First-principles data

crystal & system & theory & remark & atoms-in-molecules (AIM) charge on the B undergoing attack [e] & Bader effective charge of the departing N atom [e] \\
\hline
SiBCN (amorphous, 8 at% H, model formula Si28B24N54C8H10) & reaction B-N + H2 → B-H + H-N of one molecule with one B-N bond, at one 1.46 Å bond picked for a low transition state, with the attacked B bonded to 1 N and 2 C, and the leaving N to 1 B and 2 Si at angles of 98° and 130° to the bond, before the molecule comes & r2SCAN+rVV10 & the glass is a bond-switching model & 1.93 & -2.31 \\